According to DFT-r2SCAN, Li2CaSnS4 (space group I-42m) has a calculated band-gap energy of 2.96 eV.
At the r2SCAN+rVV10 level, Au5Ga4Sb3 (space group R-3m) shows a calculated band-gap energy of 0.00 eV.